Simulation summary

## Zr5Sn3C (space group P63/mcm), r2SCAN structure
r²SCAN + Boltzmann transport with a constant mean free path results
remark: not checked against measurements
transverse orbital magnetoresistance Δρ/ρ at Bλ = 100 T nm (averaged over three axes): 2.6 %
transverse orbital magnetoresistance Δρ/ρ at Bλ = 1000 T nm (averaged over three axes): 57 %
orbital LMR at B × MFP = 100 T nm (mean of three axes): 1.3 %
orbital LMR at B × MFP = 1000 T nm (mean of three axes): 18 %

## amorphous InGaZnO4 (cooled at 270 K/ps), Ga atom (neighbours O at 1.84, 1.86, 1.87 and 1.97 Å; nearest metal Zn at 2.90 Å; 1.86 Å from the defect) at an O vacancy (charge +1; the missing O was bonded to 2 In, 1 Ga and 1 Zn; nearest metals Ga at 1.9 Å, Zn at 2.0 Å, In at 2.2 Å, In at 2.3 Å and In at 3.7 Å)
LAK on r²SCAN geometries results
remark: not checked against measurements; a learned potential made the glass; it may ionize in a larger cell; the isotropic part lacks core polarization; this form is never the stable one in HSE06
isotropic hyperfine parameter for ⁶⁹Ga: 228 MHz
⁶⁹Ga principal HFCC (smallest in magnitude): 218 MHz
⁶⁹Ga HFC tensor principal value of intermediate magnitude: 218 MHz
⁶⁹Ga HFC tensor principal value of greatest magnitude: 247 MHz

## Al(NMe2)3 adsorbed on bare CoSi2(111), ending in a Si-Co-Si trilayer, non-dissociative adsorption, θ = 0.91 nm⁻²
r²SCAN+rVV10 results
net Bader charge of the adsorbate: -0.14 e
work function change upon adsorption: -1.44 eV

## α-quartz SiO2 (space group #154), C_O–N_O complex, charge 0, spin 1/2, about C1 symmetry, nucleus: Si with 3 O at 1.62 to 1.64 Å and 1 C at 1.86 Å, 1.86 Å from the atom with the most spin
hybrid DFT (HSE06) results
remark: the isotropic part lacks core polarization
Fermi-contact hyperfine coupling a for silicon-29: 45.2 MHz
anisotropic part b of the silicon-29 hyperfine interaction (where A∥ = a + 2b): -1.70 MHz

## TiSi2 (space group #70), substrate-free layer, 0.85 nm thick, parallel to the (001) plane, a < b < c, 4 atomic layers thick, T = 300 K, transport along [1-10]
RPBE on rescaled r²SCAN geometries results
remark: not checked against measurements
ballistic Landauer conductance per width: 7.26 G₀/nm
area-specific ballistic conductance G_bal/A: 0.653 ×10¹⁵ S/m²
ratio of ballistic conductance per cross-sectional area to that of the bulk: 1.07
conductivity ratio σ/σ_bulk assuming equal, constant relaxation times: 0.625

## Al5Mo (space group #167), no grain boundaries, completely diffuse surface scattering, orientation average
r²SCAN + a Boltzmann size-effect model results
remark: not checked against measurements; its bulk resistivity comes from a calculation that missed its lab check
resistivity at 295 K for a film thickness of 5 nm: 41.0 μΩ cm
resistivity at 295 K for a film thickness of 10 nm: 30.9 μΩ cm
resistivity at 295 K for a film thickness of 20 nm: 25.3 μΩ cm
resistivity at 295 K for a film thickness of 50 nm: 22.0 μΩ cm

## Ga2O3 (amorphous), Ga atom (bonded to 4 O at 1.85 to 1.91 Å), melt-quench model no. 4, without defects
DFT (r2SCAN) results
remark: such values missed their lab check; a learned potential made the glass
⁷¹Ga NMR quadrupolar coupling parameter C_Q: -9.3 MHz
EFG tensor asymmetry: 0.77

## B20 PtAl, (110) surface orientation, in-plane transport direction orthogonal to [001], no grain boundaries, purely diffuse surface scattering
r²SCAN + a Boltzmann size-effect model results
remark: not checked against measurements; its bulk resistivity comes from a calculation that missed its lab check; leaves out conduction by topological surface states
resistivity at 295 K for a film thickness of 5 nm: 49.9 μΩ cm
resistivity at 295 K for a film thickness of 10 nm: 37.0 μΩ cm
resistivity at 295 K for a film thickness of 20 nm: 29.8 μΩ cm